Calculated properties

* In4GaTe3Se2 [R-3m], (11-20) surface plane, 8.4 Å film: HISS work function φ 4.6 eV